Computed values

[SevenNet-0+D3(BJ) (machine-learned potential)] Al3GaO6 (space group R3), neutral O vacancy (site 1 of 2), 40-atom cell, from the pure elements: E_f = 6.2 eV
[DFT (r2SCAN)] AlGa3InP5 (space group R3m, no. 160), neutral In-on-P antisite defect (site 3 of 5), 40-atom cell, from the pure elements (remark: doubtful): E_f = 3.8 eV
[AIREBO (force field)] C (space group C2/m), neutral C vacancy (site 2 of 2), 36-atom cell, from the pure elements (remark: doubtful: it includes the strain energy of another functional's geometry): E_f = 7.7 eV
[LAK] HfTi3N4 (space group Pm-3m), neutral O interstitial, 32-atom cell, from the pure elements (remark: doubtful: it includes the strain energy of another functional's geometry): E_f = 1.3 eV
[MACE-MPA-0 (machine-learned potential)] TiSi3C4 (space group Pmm2, no. 25), neutral Ti vacancy, 32-atom cell, from the pure elements: E_f = 5.1 eV
[PET-OMat-S (machine-learned potential)] PbZnPdRu (space group P4mm, no. 99), neutral Pb-on-Ru antisite defect, 32-atom cell, from the pure elements: E_f = 1.1 eV
[r2SCAN+D3(BJ)] D019 Ti3Ga (space group P63/mmc), neutral Ga vacancy, 24-atom cell, Ti-rich: E_f = 3.0 eV
[vdW-DF-cx] Ni2Pd2GeSi3 (space group Pm, no. 6), neutral native Ge interstitial, 32-atom cell, from the pure elements (remark: doubtful: it includes the strain energy of another functional's geometry): E_f = 2.3 eV
[PET-MAD-S 1.6 (machine-learned potential)] tetragonal WSi2, neutral Si vacancy, under -0.5% of biaxial strain in the (001) plane, 27-atom cell, W-rich: E_f = 1.3 eV
[PBE+D3] GeSi5N8 (space group I-4, no. 82), neutral Si vacancy (site 2 of 2), 28-atom cell, from the pure elements (remark: doubtful: it includes the strain energy of another functional's geometry): E_f = 9.9 eV
[DFT (r2SCAN)] CoIrTi2 (space group P4/mmm, no. 123), neutral Co vacancy, 32-atom cell, from the pure elements (remark: doubtful: it includes the strain energy of another functional's geometry): E_f = 1.8 eV
[r2SCAN+D3(BJ)] PtZrSe3Te (space group P3m1, no. 156), neutral Pt vacancy, 24-atom cell, from the pure elements: E_f = 3.0 eV
[vdW-DF] Al4CuRu (space group P4/mmm, no. 123), neutral Ru vacancy, 24-atom cell, from the pure elements (remark: doubtful: it includes the strain energy of another functional's geometry): E_f = 1.9 eV
[revTPSS] TiSiC2 (space group P3m1), neutral Ti-on-Si antisite, 36-atom cell, from the pure elements (remark: doubtful: it includes the strain energy of another functional's geometry): E_f = -0.4 eV
[DFT-PBE] β-Sn3N4, neutral N vacancy (site 2 of 2), 28-atom cell, N-rich: E_f = 0.8 eV
[PBE+D3(BJ)] Ga5InAs5Sb (space group P3m1, no. 156), neutral As-on-Ga antisite defect (site 5 of 5), 36-atom cell, from the pure elements (remark: doubtful: it includes the strain energy of another functional's geometry): E_f = 1.9 eV
[DFT-PBEsol] ZnCd2MgO4 (space group Amm2, no. 38), neutral Zn vacancy, 32-atom cell, from the pure elements: E_f = 5.9 eV
[PBE+D3] SnSi4C5 (space group P3m1), neutral C vacancy (site 3 of 5), 30-atom cell, from the pure elements (remark: doubtful: it includes the strain energy of another functional's geometry): E_f = 0.0 eV
[DFT (LDA)] MoSi3C4 (space group P3m1, no. 156), neutral native C interstitial, 32-atom cell, from the pure elements (remark: doubtful: it includes the strain energy of another functional's geometry): E_f = 1.7 eV
[DFT (LDA)] Ga2InScSe6 (space group P-3m1, no. 164), neutral native In interstitial, 40-atom cell, from the pure elements (remark: doubtful: it includes the strain energy of another functional's geometry): E_f = -1.8 eV
[PET-OMat-S (machine-learned potential)] Ag3Li (space group P63/mmc, no. 194), neutral Li vacancy, under +3% of biaxial strain in the (0001) plane, 24-atom cell, Ag-rich: E_f = 0.8 eV
[optB88-vdW] TaScPb2O6 (space group Amm2, no. 38), neutral Ta-on-Pb antisite defect, 30-atom cell, from the pure elements (remark: doubtful): E_f = 1.4 eV
[WC] LiB2C4 (space group Amm2, no. 38), neutral B-on-Li antisite defect, 28-atom cell, from the pure elements (remark: doubtful: it includes the strain energy of another functional's geometry): E_f = 1.7 eV
[PW91] Al2Ir (space group P4/mmm), neutral H interstitial, 24-atom cell, Ir-rich (remark: doubtful: it includes the strain energy of another functional's geometry): E_f = -0.6 eV
[SevenNet-0 (machine-learned potential)] Be2KBO3F2 (space group R32, no. 155), neutral Be vacancy, 36-atom cell, from the pure elements: E_f = 8.6 eV
[r2SCAN+D3(BJ)] Ti2ZrHfO8 (space group Cm, no. 8), neutral Ti vacancy (site 1 of 2), 36-atom cell, from the pure elements (remark: doubtful: it includes the strain energy of another functional's geometry): E_f = 16.9 eV
[DFT (LDA)] Ba2ZnMoO6 (space group Fm-3m), neutral Zn vacancy, 40-atom cell, from the pure elements (remark: doubtful: it includes the strain energy of another functional's geometry): E_f = 6.3 eV
[DFT-PBE] rhombohedral Bi (space group R-3m), neutral O interstitial, 32-atom cell, from the pure elements: E_f = -0.7 eV
[DFT (LDA)] AlScCS (space group Pmm2, no. 25), neutral Al-on-Sc antisite defect, 32-atom cell, from the pure elements (remark: doubtful: it includes the strain energy of another functional's geometry): E_f = 1.1 eV
[MACE-MPA-0 (machine-learned potential)] GeSc2SeTe3, neutral Ge vacancy in a sheet, 28-atom cell, from the pure elements: E_f = 1.0 eV
[DFT (r2SCAN)] Cd6Se5Te (space group P1, no. 1), neutral Cd vacancy (site 6 of 6), 24-atom cell, from the pure elements: E_f = 3.5 eV
[DFT-PBE] Ta2ScYO8 (space group P2, no. 3), neutral native Y interstitial, 24-atom cell, from the pure elements (remark: doubtful: it includes the strain energy of another functional's geometry): E_f = 3.6 eV